Simulation summary

Formula, Symmetry, Method, net magnetization [μ_B/atom]
rhombohedral Pt₂Si₃, No. 160, r²SCAN, 0.00
cubic Rb₃Ga₁₃As₁₀, No. 200, r2SCAN+rVV10, 0.00